crystal; symmetry; case; method; remark; surface energy [J/m2]
TiRuAgAl(100) surface; I-4m2, #119; 3.7 Å film; DFT-r2SCAN; -; 1.51
trirutile LiNbWO6(100) surface; -; 9.4 Å film; optB88-vdW; doubtful: it includes the strain energy of another functional's geometry; 1.04
La8AgSn2; C2/m; (010) surface, 8.0 Å film; r2SCAN+rVV10; -; 0.90
Rh4CoAl5(110) surface; P4/mmm, #123; 8.3 Å film; DFT (LDA); doubtful: it includes the strain energy of another functional's geometry; 2.41
Ti6Ni2N(100) surface; C2/m, #12; 15.1 Å film; DFT-HSE06; doubtful: it includes the strain energy of another functional's geometry; 2.49
BeCdSe2(100) surface; Pmn21, #31; 7.8 Å film; DFT-HSE06; -; 0.28
CaAuGa(110) surface; C2/m, #12; 7.8 Å film; PET-MAD-S 1.6 (machine-learned potential); -; 1.23
TiAuCuIn(110) surface; F-43m, #216; 6.8 Å film; DFT-HSE06; doubtful: it includes the strain energy of another functional's geometry; 1.31
BaOsF6; R-3m; (11-20) surface, 3.8 Å film; DFT-HSE06; -; 0.20
InGa2P2Sb(010) surface; Cm, #8; 6.2 Å film; SCAN+rVV10; doubtful: it includes the strain energy of another functional's geometry; 0.80
CaAuAl(100) surface; P4/nmm, #129; 6.4 Å film; DFT-r2SCAN; -; 1.03
lanthanum monogermanide (LaGe); Cmcm, #63; (100) slab, 6.8 Å film; HISS; doubtful: it includes the strain energy of another functional's geometry; 1.34
Y3Ir2AgIn3(10-10) surface; P-62m, #189; 19.7 Å film; optB88-vdW; doubtful: it includes the strain energy of another functional's geometry; 1.37
ScZr2Co; Pnma; (100) surface, 9.2 Å film; DFT-r2SCAN; -; 1.84
NbW5Mo4; P4/mmm; (110) surface, 6.7 Å film; DFT-HSE06; doubtful: it includes the strain energy of another functional's geometry; 3.58
Mg4Pt3(0001) surface; R-3m, #166; 14.1 Å film; DFT-PBEsol; -; 0.98
HfTa2Nb2C5(001) surface; C2/m, #12; 10.0 Å film; DFT-PBEsol; -; 2.86
Pd2CuSn4(10-11) surface; R-3m, #166; 11.0 Å film; DFT-r2SCAN; -; 0.70
Y2Ga2Se(11-20) surface; R-3m, #166; 8.2 Å film; r2SCAN-L; doubtful: it includes the strain energy of another functional's geometry; 1.18
ScAuSn(10-10) surface; P63mc, #186; 3.9 Å film; r2SCAN+D3(BJ)-ATM; -; 1.51
ilmenite-type zinc metastannate(10-11) surface; -; 8.7 Å film; DFT-r2SCAN; -; 1.88
RuIrO4(110) surface; I41md, #109; 11.2 Å film; optB86b-vdW; doubtful: it includes the strain energy of another functional's geometry; 2.19
Sr2OTe; Cmcm; (100) surface, 10.6 Å film; DFT-HSE06; -; 0.67
Pd2AuCu2(001) surface; C2/m, #12; 4.3 Å film; DFT-r2SCAN; -; 1.78
YPd2Ga; Pnma; (100) surface, 7.3 Å film; SevenNet-l3i5 (machine-learned potential); -; 1.21
VTaO4(010) surface; P21/c, #14; 4.7 Å film; DFT-HSE06; -; 1.10
B19 WIr(001) surface; -; 9.6 Å film; DFT (LDA); doubtful: it includes the strain energy of another functional's geometry; 3.00
ordered Mg0.5Zn0.5O(010) surface; Pmc21, #26; 5.6 Å film; DFT-r2SCAN; -; 1.38
ZrTaN3; Pnma; (100) surface, 8.6 Å film; DFT-PBEsol; -; 1.26
ordered RbCl0.8I0.2(100) surface; C2/m, #12; 20.5 Å film; DFT-HSE06; -; 0.23
Cu3Sn(100) surface; I4/mmm, #139; 5.7 Å film; DFT-HSE06; doubtful: it includes the strain energy of another functional's geometry; 1.06
Ti2NbPd8; C2/m; (100) surface, 13.2 Å film; r2SCAN+rVV10; doubtful: it includes the strain energy of another functional's geometry; 2.41